Simulation summary

[SOGGA11] paramontroseite vanadium(IV) oxide, -2.4% equibiaxial strain in (010), other strain components zero: N(E) within ~0.4 eV of EF = 0.570 states/eV per atom, spin polarization near EF = 74.25 %, largest local magnetic moment (spin contribution) = 0.975 μ_B